First-principles data

crystal; space group; case; theory; result
AgBSe2; I-42d; Se-on-B antisite defect; DFT-HSE06; "(2-/3-) thermodynamic transition level above the valence band edge 1.96 eV; (2-/3-) thermodynamic transition level below the conduction band edge 0.66 eV"
pre-perovskite PbTiO3; I4/m; Pb and Ti on each other's sites, charge: 0; DFT-r2SCAN; energy cost of swapping two nearby atoms 1.93 eV